Computed values

crystal	space group	case	theory	remark	result
Mg5TiIr6	Immm	(001) surface, 13.0 Å film	HSE06	-	density of states within about 0.2 eV of the Fermi level 0.306 states/eV per atom
Al2 Ni1 Pd6	Fmmm	-	PBEsol	-	elastic Debye temperature 341.6 K
Ba3 In5	P6_3/mmc	neutral In-on-Ba antisite defect (18-fold site), Ba-rich limit, 32-atom supercell	r2SCAN+SOC	-	defect formation energy 2.81 eV
Mg3 Sc12 Zr1	P4/mmm	La substituting for Sc (site 2 of 5), 1/24 substitution	r2SCAN+SOC	doubtful: it includes the strain energy of another functional's geometry	substitution energy 0.40 eV